* amorphous phase of In-Ga-Zn-O with 1:2:1 cation stoichiometry, 18 In atoms, defect-free, quenched sample 3: r²SCAN (remark: such values missed their lab check, which had only other elements; a learned potential made the glass) mean size of the quadrupole coupling C_Q of ¹¹⁵In (over all) 221 MHz, mean size of the quadrupole coupling C_Q of ¹¹⁵In (over the 7 bonded to 5 O) 219 MHz, mean size of the quadrupole coupling C_Q of ¹¹⁵In (over the 11 bonded to 6 O) 222 MHz
* amorphous phase of In-Ga-Zn-O with 2:1:1 cation stoichiometry, 36 In atoms, defect-free, quenched sample 3: HSE06 on r2SCAN geometries (remark: such values missed their lab check, which had only other elements; a learned potential made the glass) mean size of the quadrupole coupling C_Q of ¹¹⁵In (over all) 212 MHz, mean size of the quadrupole coupling C_Q of ¹¹⁵In (over the 15 bonded to 5 O) 224 MHz, mean size of the quadrupole coupling C_Q of ¹¹⁵In (over the 20 bonded to 6 O) 199 MHz
* amorphous phase of In-Ga-Zn-O with 3:1:2 cation stoichiometry, 36 In atoms, defect-free, quenched sample 6: r2SCAN with semicore states (remark: such values missed their lab check, which had only other elements; a learned potential made the glass) mean size of the quadrupole coupling C_Q of ¹¹⁵In (over all) 225 MHz, mean size of the quadrupole coupling C_Q of ¹¹⁵In (over the 17 bonded to 5 O) 240 MHz, mean size of the quadrupole coupling C_Q of ¹¹⁵In (over the 18 bonded to 6 O) 216 MHz
* a-InGaZnO4 at a low density of 4.75 g/cm³, 24 In atoms, defect-free, quenched sample 8: LAK on r2SCAN geometries (remark: such values missed their lab check, which had only other elements; a learned potential made the glass) mean size of the quadrupole coupling C_Q of ¹¹⁵In (over all) 185 MHz, mean size of the quadrupole coupling C_Q of ¹¹⁵In (over the 5 bonded to 4 O) 193 MHz, mean size of the quadrupole coupling C_Q of ¹¹⁵In (over the 14 bonded to 5 O) 189 MHz, mean size of the quadrupole coupling C_Q of ¹¹⁵In (over the 5 bonded to 6 O) 164 MHz